Relaxed structures from a DFT study of an N vacancy near the interface of Al2SiO5 on GaN(0001)

They can include metastable forms and reference structures, such as a clean host or a free molecule. Learned potentials proposed many of the starting structures, and made any amorphous part.

A periodic cell (Al30Ga75H4N74O76Si15, net moment 1 μB), relaxed in HSE06:
274
Lattice="11.4785 0 0 -0.4415 11.47 0 0.5053 -0.5656 23.5528" pbc="T T T"
N 3.56 0.943 0.063
N 0.445 1.685 0.066
N 2.674 3.966 0.11
N 8.057 5.566 0.081
N 10.271 7.867 0.077
N 7.229 8.616 0.067
N 0.976 10.161 0.068
N 9.377 10.89 0.103
Ga 8.444 0.739 0.495
Ga 5.365 1.504 0.504
Ga 7.55 3.745 0.539
Ga 3.624 7.545 0.546
Ga 10.654 3.032 0.613
Ga 4.487 4.521 0.595
Ga 1.405 5.313 0.637
Ga 9.855 6.027 0.615
Ga 6.678 6.835 0.637
Ga 5.838 9.845 0.573
Ga 2.805 10.567 0.608
Ga 2.205 2.204 0.728
Ga 0.574 8.349 0.669
Ga 8.927 9.102 0.741
Ga -0.342 11.416 0.756
N 8.46 0.699 2.48
N 5.378 1.45 2.486
N 10.624 3.042 2.537
N 7.565 3.757 2.508
N 3.607 7.567 2.542
N 5.841 9.888 2.537
N 4.481 4.498 2.569
N 1.416 5.305 2.588
N 9.804 6.071 2.569
N 6.707 6.823 2.594
N 0.554 8.351 2.6
N 2.753 10.621 2.566
N 0.099 -0.035 2.685
N 2.237 2.19 2.665
N 8.945 9.129 2.659
Ga 6.707 0.194 3.173
Ga 3.625 0.928 3.205
Ga 8.876 2.486 3.152
Ga 5.812 3.233 3.165
Ga 2.722 3.991 3.22
Ga 11.121 4.799 3.195
Ga 8.031 5.536 3.178
Ga 4.931 6.288 3.179
Ga 1.876 7.071 3.238
Ga 10.267 7.837 3.239
Ga 7.154 8.606 3.213
Ga 4.077 9.342 3.184
Ga 1.001 10.135 3.247
Ga 9.356 10.928 3.249
Ga 0.431 1.796 3.327
N 6.744 0.173 5.135
N 8.905 2.464 5.108
N 5.83 3.222 5.124
N 11.14 4.774 5.14
N 8.045 5.525 5.136
N 4.941 6.265 5.138
N 4.092 9.331 5.148
N 3.662 0.898 5.157
N 2.704 3.907 5.181
N 1.878 7.039 5.183
N 10.275 7.831 5.184
N 7.181 8.599 5.165
N 1.022 10.09 5.187
N 9.445 10.933 5.197
Ga 10.724 2.939 5.641
Ga 8.509 0.69 5.792
Ga 5.413 1.445 5.78
Ga 7.595 3.74 5.76
Ga 4.49 4.476 5.775
Ga 1.432 5.244 5.791
Ga 9.812 6.037 5.772
Ga 6.709 6.798 5.763
Ga 3.65 7.551 5.799
Ga 0.566 8.321 5.83
Ga 8.956 9.121 5.801
Ga 5.845 9.861 5.792
Ga 2.781 10.594 5.827
Ga 0.22 -0.052 5.877
Ga 2.28 2.084 5.857
N 10.734 2.937 7.641
N 8.51 0.674 7.739
N 5.395 1.449 7.727
N 7.614 3.721 7.712
N 4.513 4.497 7.725
N 1.448 5.26 7.737
N 9.84 6.023 7.713
N 6.712 6.788 7.714
N 3.654 7.55 7.744
N 5.837 9.859 7.745
N 11.581 -0.12 7.835
N 2.328 2.189 7.821
N 0.58 8.343 7.782
N 8.942 9.084 7.751
N 2.763 10.598 7.792
Ga 6.731 0.186 8.342
Ga 8.966 2.463 8.334
Ga 11.162 4.727 8.316
Ga 8.059 5.523 8.298
Ga 3.663 0.9 8.424
Ga 0.538 1.68 8.393
Ga 5.835 3.234 8.359
Ga 2.765 3.996 8.394
Ga 4.954 6.267 8.394
Ga 1.897 7.041 8.386
Ga 10.286 7.81 8.36
Ga 7.165 8.569 8.356
Ga 4.085 9.311 8.43
Ga 9.357 10.854 8.428
Ga 1.011 10.115 8.487
N 8.082 5.535 10.222
N 6.723 0.217 10.265
N 8.969 2.483 10.304
N 5.826 3.253 10.306
N 11.175 4.733 10.276
N 1.903 7.039 10.318
N 10.318 7.798 10.296
N 7.152 8.556 10.297
N 3.654 0.899 10.39
N 0.513 1.683 10.356
N 2.751 3.995 10.362
N 4.949 6.244 10.353
N 4.083 9.283 10.383
N 9.317 10.846 10.408
N 0.992 10.156 10.497
Ga 7.614 3.779 10.836
Ga 9.843 6.02 10.83
Ga 8.452 0.711 10.948
Ga 5.418 1.456 10.94
Ga 2.3 2.193 10.88
Ga 1.435 5.285 10.947
Ga 6.728 6.764 10.879
Ga 0.591 8.306 10.945
Ga 5.857 9.874 10.894
Ga 11.496 -0.074 11.042
Ga 10.711 2.995 10.97
Ga 4.51 4.494 11.04
Ga 8.919 9.004 10.997
Ga 3.647 7.504 11.105
Ga 2.829 10.576 11.12
H 9.029 8.633 12.481
O 6.012 10.346 12.603
O 2.242 2.085 12.742
O 7.59 3.821 12.686
O 9.803 5.66 12.677
O 6.853 6.394 12.665
O 8.356 1.09 12.817
O 5.466 1.819 12.798
O 1.18 5.447 12.848
O 0.97 8.171 12.756
O 11.094 0.375 12.894
O 11.112 3.153 12.874
O 4.165 4.153 12.912
O 3.565 7.055 12.88
O 3.304 10.433 12.889
Al 7.123 2.263 13.411
Al 0.624 1.775 13.508
Al 11.14 4.826 13.483
Al 8.206 5.425 13.485
Al 3.873 2.237 13.598
Al 2.148 6.648 13.776
Al 9.511 0.189 13.87
O 8.151 10.096 13.99
Si 6.465 10.076 14.085
Si 0.56 8.812 14.182
Al 6.368 7.035 14.267
Si 4.278 4.764 14.439
O 1.344 10.191 14.45
Si 2.875 10.794 14.38
O 10.502 8.879 14.466
O 3.463 0.893 14.641
O 8.141 7.032 14.597
O 5.965 8.642 14.603
O 5.558 5.602 14.829
Al 8.841 8.634 14.828
O 8.772 4.484 14.862
O 7.125 2.405 15.084
O 4.097 3.25 15.129
O 2.949 5.504 15.093
O 1.161 7.53 15.073
O 6.491 -0.294 15.158
O 0.787 1.719 15.181
O 11.197 5.253 15.257
O 9.719 0.761 15.449
O 3.564 10.285 15.838
Si 9.771 4.765 16.021
Al 0.105 6.763 16.428
O 8.611 9.237 16.396
Al 5.625 -0.379 16.643
Al 1.089 0.856 16.579
Si 6.69 2.441 16.579
Al 3.664 2.398 16.737
O 5.328 1.517 16.833
O 10.102 3.382 16.854
O 9.703 6.12 16.949
O 0.788 10.608 16.886
Al 9.496 1.347 17.002
O 1.752 3.521 16.971
Al 2.769 5.04 16.958
O 6.601 3.887 17.23
O 2.714 0.998 17.301
O 1.466 6.19 17.417
O 11.175 8.173 17.377
Al 2.67 10.649 17.385
O 7.79 1.62 17.538
Al 11.699 3.256 17.702
O 4.004 3.887 17.735
O 3.892 6.614 17.696
O 6.71 6.777 17.745
Si 8.152 9.702 17.814
O 6.542 10.138 17.761
O 11.305 1.4 17.876
Si 0.408 9.439 17.962
O 9.38 -0.282 18.213
Al 8.433 6.739 18.22
O 2.036 9.062 18.184
O 4.224 10.808 18.206
Al 2.416 7.329 18.448
Si 5.318 6.9 18.527
Al 5.549 4.087 18.596
O 8.456 8.448 18.801
Al 10.755 0.152 19.246
O 11.306 4.108 19.161
Al 5.448 10.061 19.214
O 11.256 10.204 19.2
O 8.83 5.324 19.269
O 4.973 8.308 19.272
Al 7.522 1.736 19.398
O 9.145 2.558 19.48
O 6.174 2.818 19.644
O 5.368 5.589 19.555
Si 9.756 4.103 19.666
O 7.095 0.078 19.973
O 2.067 6.972 20.052
O 10.678 0.91 20.893
O 5.338 10.026 21.078
O 1.737 -0.357 21.322
O 7.636 1.982 21.347
O 1.401 2.585 21.324
O 10.118 3.834 21.293
O 2.313 4.741 21.332
O 9.381 7.315 21.32
O 4.586 2.63 21.425
O 6.339 7.499 21.371
O 2.907 9.045 21.399
O 8.021 9.849 21.361
Al 9.416 2.157 21.514
Si 6.216 2.941 21.52
O 6.67 4.483 21.507
Al 5.648 5.881 21.519
O 0.292 6.057 21.483
Si 2.397 6.373 21.506
O 4.035 6.691 21.517
O 0.216 8.673 21.477
Si 6.741 10.801 21.485
Al 0.452 4.256 21.585
Al 4.593 8.446 21.553
Al 7.917 8.138 21.723
Al 0.817 1.005 21.763
Al 3.03 3.217 21.816
Si 1.504 9.611 21.845
Si 10.865 7.338 21.876
H 4 0.389 22.598
H 8.522 5.018 22.616
H 9.91 10.243 22.64
N 7.16 -0.334 23.258
N 9.44 1.943 23.41
N 6.292 2.699 23.424
N 2.302 6.541 23.383
N 11.678 4.201 23.514
N 5.457 5.721 23.546
N 4.618 8.752 23.512

A periodic cell (Al30Ga75H4N74O76Si15, charge -1), relaxed in HSE06:
274
Lattice="11.4785 0 0 -0.4415 11.47 0 0.5053 -0.5656 23.5528" pbc="T T T"
N 3.547 0.951 0.071
N 0.433 1.697 0.057
N 2.662 3.969 0.112
N 8.047 5.575 0.078
N 10.264 7.879 0.076
N 7.225 8.623 0.076
N 0.967 10.174 0.072
N 9.374 10.901 0.106
Ga 8.441 0.746 0.501
Ga 5.353 1.509 0.513
Ga 7.538 3.753 0.539
Ga 10.635 3.051 0.59
Ga 4.471 4.524 0.609
Ga 1.396 5.317 0.644
Ga 9.846 6.038 0.617
Ga 6.669 6.842 0.649
Ga 3.616 7.549 0.562
Ga 5.833 9.851 0.587
Ga 2.796 10.577 0.624
Ga 0.568 8.36 0.676
Ga 2.185 2.209 0.752
Ga 8.925 9.118 0.755
Ga -0.347 11.438 0.779
N 8.457 0.706 2.479
N 5.372 1.452 2.488
N 10.574 3.088 2.478
N 7.539 3.771 2.5
N 3.601 7.568 2.549
N 5.838 9.893 2.544
N 4.46 4.497 2.578
N 1.408 5.306 2.589
N 9.789 6.095 2.564
N 6.696 6.832 2.6
N 0.551 8.356 2.602
N 2.752 10.621 2.573
N 0.104 -0.009 2.697
N 2.21 2.185 2.678
N 8.944 9.149 2.668
Ga 8.86 2.503 3.144
Ga 6.709 0.201 3.182
Ga 3.611 0.933 3.222
Ga 5.798 3.236 3.174
Ga 2.699 3.972 3.248
Ga 11.102 4.812 3.189
Ga 8.023 5.542 3.18
Ga 4.921 6.284 3.192
Ga 1.868 7.068 3.248
Ga 10.263 7.85 3.248
Ga 7.157 8.615 3.225
Ga 4.075 9.344 3.195
Ga 0.994 10.146 3.264
Ga 9.375 10.95 3.275
Ga 0.364 1.863 3.395
N 6.772 0.166 5.14
N 8.87 2.479 5.097
N 5.821 3.219 5.129
N 11.123 4.808 5.131
N 8.039 5.53 5.136
N 4.939 6.245 5.147
N 3.709 0.868 5.161
N 2.679 3.847 5.205
N 1.886 7.011 5.189
N 10.277 7.839 5.19
N 7.201 8.601 5.175
N 4.116 9.308 5.154
N 1.054 10.041 5.192
N 9.504 10.96 5.22
Ga 10.75 2.915 5.52
Ga 8.543 0.697 5.787
Ga 5.43 1.435 5.781
Ga 7.587 3.743 5.758
Ga 4.462 4.446 5.779
Ga 1.425 5.211 5.787
Ga 9.808 6.045 5.772
Ga 6.709 6.798 5.764
Ga 3.652 7.535 5.802
Ga 0.576 8.302 5.833
Ga 8.986 9.151 5.805
Ga 5.862 9.858 5.795
Ga 2.801 10.574 5.825
Ga 0.362 0.012 5.912
Ga 2.219 1.941 5.894
N 10.755 2.917 7.597
N 8.526 0.665 7.742
N 5.412 1.438 7.733
N 7.622 3.717 7.714
N 4.522 4.488 7.731
N 1.456 5.246 7.74
N 9.846 6.016 7.717
N 6.718 6.783 7.718
N 3.661 7.539 7.75
N 0.591 8.326 7.791
N 8.951 9.075 7.759
N 5.849 9.852 7.752
N 2.778 10.585 7.802
N 11.593 -0.149 7.884
N 2.357 2.178 7.874
Ga 6.75 0.181 8.34
Ga 8.993 2.459 8.306
Ga 11.168 4.7 8.29
Ga 8.066 5.516 8.293
Ga 3.68 0.888 8.434
Ga 0.553 1.666 8.384
Ga 5.845 3.224 8.356
Ga 2.775 3.98 8.394
Ga 4.962 6.256 8.39
Ga 1.904 7.024 8.384
Ga 10.296 7.802 8.36
Ga 7.177 8.563 8.354
Ga 4.096 9.3 8.431
Ga 9.374 10.844 8.431
Ga 1.024 10.099 8.497
N 8.09 5.529 10.223
N 6.737 0.21 10.267
N 8.982 2.477 10.292
N 5.836 3.243 10.308
N 11.183 4.721 10.266
N 1.914 7.029 10.322
N 10.329 7.791 10.303
N 7.163 8.547 10.3
N 3.67 0.884 10.408
N 0.521 1.675 10.365
N 2.762 3.989 10.371
N 4.959 6.235 10.354
N 4.096 9.272 10.388
N 9.323 10.834 10.423
N 1.008 10.142 10.516
Ga 7.627 3.769 10.825
Ga 9.854 6.009 10.818
Ga 8.465 0.708 10.941
Ga 5.431 1.447 10.941
Ga 2.31 2.182 10.87
Ga 1.442 5.272 10.937
Ga 6.737 6.756 10.874
Ga 0.604 8.295 10.947
Ga 5.87 9.867 10.89
Ga 11.507 -0.083 11.035
Ga 10.721 2.986 10.96
Ga 4.519 4.485 11.035
Ga 8.928 8.993 11.002
Ga 3.659 7.493 11.103
Ga 2.844 10.564 11.127
H 9.024 8.609 12.486
O 6.012 10.342 12.603
O 2.25 2.083 12.742
O 7.599 3.818 12.679
O 9.809 5.654 12.673
O 6.856 6.388 12.666
O 8.362 1.093 12.815
O 5.474 1.817 12.802
O 1.186 5.442 12.845
O 0.986 8.157 12.766
O 11.102 0.369 12.899
O 11.115 3.149 12.876
O 4.175 4.149 12.914
O 3.575 7.048 12.884
O 3.315 10.417 12.9
Al 7.13 2.264 13.407
Al 0.632 1.772 13.5
Al 11.147 4.821 13.474
Al 8.211 5.421 13.473
Al 3.878 2.238 13.593
Al 2.145 6.654 13.764
Al 9.519 0.193 13.864
O 8.155 10.102 13.983
Si 6.469 10.076 14.082
Si 0.567 8.809 14.185
Al 6.374 7.031 14.265
Si 4.276 4.767 14.436
Si 2.881 10.793 14.383
O 10.507 8.881 14.46
O 1.349 10.189 14.455
O 3.47 0.892 14.642
O 8.149 7.033 14.593
O 5.978 8.641 14.605
O 5.554 5.607 14.834
Al 8.843 8.636 14.815
O 8.759 4.488 14.864
O 7.127 2.404 15.082
O 4.096 3.252 15.128
O 2.945 5.503 15.09
O 1.162 7.528 15.08
O 6.492 -0.297 15.158
O 0.791 1.714 15.175
O 11.194 5.25 15.251
O 9.718 0.76 15.447
O 3.567 10.285 15.845
Si 9.768 4.765 16.014
Al 0.103 6.76 16.427
O 8.612 9.242 16.384
Al 5.627 -0.378 16.643
Al 1.088 0.856 16.576
Si 6.687 2.442 16.576
Al 3.664 2.398 16.73
O 5.326 1.517 16.828
O 10.096 3.379 16.842
Al 2.765 5.04 16.949
O 9.705 6.119 16.945
O 0.789 10.609 16.887
Al 9.49 1.348 16.998
O 1.746 3.522 16.962
O 6.594 3.889 17.225
O 2.713 1 17.3
O 1.464 6.189 17.418
O 11.175 8.173 17.375
Al 2.671 10.652 17.389
O 7.785 1.62 17.537
Al 11.693 3.256 17.692
O 3.997 3.887 17.73
O 3.89 6.613 17.685
O 6.71 6.776 17.73
Si 8.152 9.704 17.803
O 6.543 10.143 17.755
O 11.303 1.401 17.871
Si 0.408 9.439 17.961
O 9.38 -0.281 18.206
Al 8.43 6.74 18.212
O 2.036 9.063 18.182
O 4.226 10.813 18.208
Al 2.418 7.328 18.446
Si 5.319 6.901 18.514
Al 5.541 4.089 18.593
O 8.457 8.449 18.786
O 11.295 4.116 19.143
Al 10.752 0.155 19.243
O 4.98 8.312 19.247
Al 5.451 10.061 19.214
O 11.251 10.205 19.195
O 8.822 5.326 19.262
Al 7.509 1.74 19.401
O 9.136 2.563 19.471
O 5.365 5.595 19.544
O 6.157 2.817 19.635
Si 9.75 4.106 19.658
O 7.088 0.078 19.973
O 2.068 6.977 20.05
O 10.672 0.916 20.883
O 5.33 10.024 21.076
O 1.732 -0.35 21.314
O 7.622 1.992 21.336
O 1.391 2.595 21.314
O 10.114 3.839 21.281
O 2.307 4.75 21.331
O 9.374 7.325 21.318
O 4.571 2.636 21.419
O 6.333 7.506 21.376
O 2.898 9.049 21.404
O 8.011 9.85 21.358
Al 9.405 2.163 21.508
Si 6.2 2.946 21.527
O 6.655 4.487 21.499
Al 5.639 5.889 21.531
O 0.284 6.072 21.472
Si 2.391 6.383 21.509
O 4.031 6.7 21.513
O 0.21 8.686 21.476
Si 6.732 10.801 21.489
Al 0.447 4.271 21.587
Al 4.583 8.455 21.58
Al 7.91 8.142 21.738
Al 0.811 1.013 21.762
Al 3.017 3.222 21.823
Si 10.858 7.35 21.879
Si 1.497 9.622 21.854
H 3.982 0.398 22.607
H 8.511 5.031 22.613
H 9.918 10.252 22.644
N 7.151 -0.329 23.257
N 9.421 1.948 23.391
N 6.278 2.705 23.42
N 2.296 6.55 23.383
N 11.671 4.221 23.498
N 5.448 5.726 23.55
N 4.612 8.758 23.522

A periodic cell (Al30Ga75H4N74O76Si15, charge -2, net moment 1 μB), relaxed in HSE06:
274
Lattice="11.4785 0 0 -0.4415 11.47 0 0.5053 -0.5656 23.5528" pbc="T T T"
N 3.566 0.944 0.041
N 0.448 1.698 0.046
N 2.675 3.985 0.092
N 8.059 5.574 0.076
N 10.271 7.875 0.076
N 7.23 8.624 0.072
N 0.971 10.178 0.071
N 9.386 10.9 0.105
Ga 8.451 0.744 0.504
Ga 5.365 1.509 0.509
Ga 7.551 3.751 0.544
Ga 10.65 3.046 0.6
Ga 4.483 4.527 0.605
Ga 9.857 6.033 0.632
Ga 3.621 7.55 0.571
Ga 5.838 9.85 0.594
Ga 2.799 10.581 0.63
Ga 2.213 2.213 0.723
Ga 1.402 5.317 0.65
Ga 6.681 6.841 0.652
Ga 0.572 8.365 0.685
Ga 8.933 9.116 0.756
Ga -0.338 11.447 0.792
N 8.461 0.699 2.471
N 5.389 1.452 2.477
N 10.586 3.078 2.478
N 7.551 3.767 2.498
N 5.839 9.89 2.546
N 2.264 2.198 2.625
N 4.479 4.505 2.565
N 1.41 5.308 2.588
N 9.802 6.083 2.574
N 6.705 6.828 2.597
N 3.603 7.569 2.55
N 0.553 8.362 2.608
N 2.751 10.623 2.572
N 0.107 -0.002 2.702
N 8.947 9.137 2.662
Ga 6.716 0.2 3.187
Ga 3.624 0.939 3.217
Ga 8.877 2.493 3.152
Ga 5.808 3.236 3.174
Ga 2.716 3.978 3.243
Ga 11.111 4.784 3.215
Ga 8.031 5.536 3.188
Ga 4.929 6.287 3.195
Ga 7.159 8.611 3.23
Ga 4.07 9.348 3.204
Ga 1.865 7.069 3.256
Ga 10.266 7.842 3.258
Ga 0.986 10.16 3.284
Ga 9.376 10.943 3.28
Ga 0.428 1.879 3.431
N 6.759 0.16 5.143
N 8.841 2.463 5.095
N 5.819 3.226 5.128
N 8.04 5.525 5.142
N 4.942 6.263 5.147
N 3.721 0.871 5.152
N 2.717 3.906 5.19
N 11.123 4.752 5.154
N 1.869 7.027 5.195
N 10.27 7.817 5.198
N 7.173 8.585 5.176
N 4.09 9.317 5.16
N 1.009 10.085 5.21
N 9.431 10.895 5.209
Ga 10.76 2.788 5.55
Ga 8.536 0.681 5.786
Ga 5.428 1.438 5.778
Ga 2.197 1.976 5.821
Ga 7.587 3.735 5.758
Ga 4.472 4.467 5.777
Ga 1.42 5.209 5.784
Ga 9.821 6.013 5.777
Ga 6.706 6.792 5.768
Ga 3.64 7.54 5.801
Ga 0.561 8.329 5.835
Ga 8.957 9.119 5.806
Ga 5.844 9.858 5.793
Ga 2.767 10.598 5.825
Ga 0.254 0.09 5.93
N 10.745 2.929 7.646
N 5.409 1.439 7.736
N 7.619 3.715 7.72
N 4.523 4.492 7.736
N 1.454 5.248 7.744
N 9.843 6.016 7.728
N 6.715 6.778 7.725
N 8.519 0.66 7.751
N 3.657 7.54 7.753
N 0.586 8.324 7.798
N 8.94 9.066 7.767
N 5.842 9.85 7.755
N 2.769 10.587 7.807
N 11.579 -0.166 7.934
N 2.353 2.183 7.863
Ga 6.742 0.18 8.339
Ga 8.99 2.454 8.313
Ga 11.165 4.702 8.298
Ga 8.065 5.512 8.296
Ga 3.667 0.898 8.419
Ga 0.551 1.66 8.369
Ga 5.841 3.225 8.353
Ga 2.771 3.975 8.383
Ga 4.957 6.258 8.391
Ga 1.899 7.023 8.381
Ga 10.29 7.802 8.363
Ga 7.169 8.559 8.356
Ga 4.086 9.305 8.427
Ga 9.362 10.835 8.443
Ga 1.016 10.097 8.5
N 8.087 5.529 10.231
N 6.729 0.209 10.272
N 8.974 2.473 10.306
N 5.833 3.244 10.311
N 11.182 4.727 10.283
N 1.912 7.03 10.326
N 10.325 7.793 10.314
N 7.155 8.545 10.305
N 3.665 0.885 10.406
N 0.519 1.674 10.373
N 2.76 3.99 10.371
N 4.956 6.236 10.359
N 4.09 9.273 10.39
N 9.309 10.827 10.446
N 1.009 10.138 10.535
Ga 7.623 3.767 10.826
Ga 9.851 6.01 10.823
Ga 8.457 0.706 10.947
Ga 5.422 1.448 10.935
Ga 2.306 2.182 10.863
Ga 1.443 5.272 10.935
Ga 6.732 6.756 10.876
Ga 0.603 8.294 10.95
Ga 5.864 9.867 10.887
Ga 11.502 -0.084 11.027
Ga 10.719 2.984 10.952
Ga 4.514 4.485 11.028
Ga 8.919 8.988 11.013
Ga 3.656 7.495 11.103
Ga 2.84 10.568 11.125
H 8.992 8.573 12.495
O 6.009 10.323 12.607
O 2.248 2.088 12.743
O 7.591 3.822 12.684
O 9.807 5.658 12.684
O 6.853 6.394 12.673
O 8.351 1.094 12.826
O 5.466 1.817 12.803
O 1.191 5.442 12.85
O 0.986 8.147 12.778
O 11.096 0.371 12.905
O 11.11 3.15 12.882
O 4.175 4.155 12.914
O 3.576 7.059 12.89
O 3.319 10.429 12.903
Al 7.119 2.267 13.405
Al 0.628 1.773 13.494
Al 11.151 4.822 13.467
Al 8.206 5.422 13.474
Al 3.873 2.244 13.592
Al 2.14 6.665 13.759
Al 9.516 0.2 13.866
O 8.152 10.108 13.989
Si 6.467 10.077 14.087
Si 0.566 8.811 14.19
Al 6.374 7.036 14.271
Si 4.273 4.774 14.434
Si 2.881 10.8 14.382
O 10.508 8.891 14.466
O 1.351 10.191 14.452
O 3.464 0.9 14.649
O 8.148 7.038 14.601
O 5.981 8.644 14.626
O 5.55 5.613 14.839
Al 8.843 8.642 14.813
O 8.738 4.495 14.874
O 7.112 2.406 15.081
O 4.09 3.259 15.129
O 2.944 5.512 15.09
O 1.158 7.532 15.09
O 6.486 -0.292 15.158
O 0.787 1.711 15.173
O 11.191 5.245 15.249
O 9.714 0.76 15.455
O 3.564 10.289 15.845
Si 9.764 4.763 16.009
Al 0.103 6.754 16.432
O 8.621 9.25 16.385
Al 5.622 -0.369 16.643
Al 1.077 0.836 16.565
Si 6.672 2.443 16.574
Al 3.635 2.405 16.727
O 5.31 1.521 16.828
O 10.097 3.368 16.823
O 1.763 3.516 16.943
Al 2.776 5.047 16.946
O 9.71 6.114 16.945
O 0.783 10.593 16.878
Al 9.483 1.365 16.999
O 6.587 3.891 17.221
O 2.698 0.992 17.299
O 1.467 6.183 17.419
O 11.175 8.161 17.389
Al 2.669 10.65 17.389
O 7.772 1.617 17.529
Al 11.703 3.247 17.664
O 3.993 3.887 17.736
O 3.891 6.61 17.678
O 6.716 6.771 17.724
Si 8.154 9.708 17.803
O 6.545 10.147 17.756
O 11.308 1.398 17.861
Si 0.407 9.432 17.964
O 9.376 -0.276 18.211
Al 8.434 6.737 18.212
O 2.036 9.061 18.182
O 4.224 10.815 18.209
Al 2.422 7.326 18.447
Si 5.322 6.898 18.507
Al 5.54 4.088 18.594
O 8.458 8.448 18.78
O 11.3 4.119 19.103
Al 10.753 0.161 19.24
O 4.981 8.312 19.225
Al 5.451 10.058 19.211
O 11.249 10.208 19.19
O 8.83 5.32 19.256
Al 7.519 1.744 19.399
O 9.152 2.557 19.434
O 5.365 5.596 19.538
O 6.168 2.819 19.629
Si 9.764 4.097 19.637
O 7.088 0.085 19.978
O 2.071 6.985 20.051
O 10.681 0.92 20.878
O 5.336 10.018 21.069
O 1.733 -0.353 21.301
O 7.645 2.013 21.32
O 1.403 2.597 21.303
O 10.133 3.829 21.258
O 2.312 4.756 21.317
O 9.38 7.327 21.315
O 8.017 9.846 21.343
O 4.582 2.647 21.404
O 6.337 7.51 21.368
O 2.904 9.056 21.401
Al 9.421 2.161 21.517
Si 6.213 2.954 21.525
O 6.663 4.497 21.489
Al 5.644 5.895 21.539
O 0.284 6.069 21.465
Si 2.397 6.387 21.51
O 4.035 6.705 21.507
O 0.217 8.682 21.474
Si 6.738 10.796 21.487
Al 0.457 4.272 21.597
Al 4.584 8.459 21.594
Al 7.915 8.141 21.739
Al 0.824 1.015 21.759
Al 3.028 3.233 21.811
Si 10.863 7.347 21.882
Si 1.501 9.623 21.857
H 4.013 0.373 22.577
H 8.527 5.032 22.611
H 9.936 10.252 22.643
N 7.161 -0.33 23.247
N 9.433 1.946 23.39
N 6.29 2.707 23.407
N 2.3 6.555 23.379
N 11.679 4.219 23.495
N 5.458 5.733 23.544
N 4.616 8.758 23.524
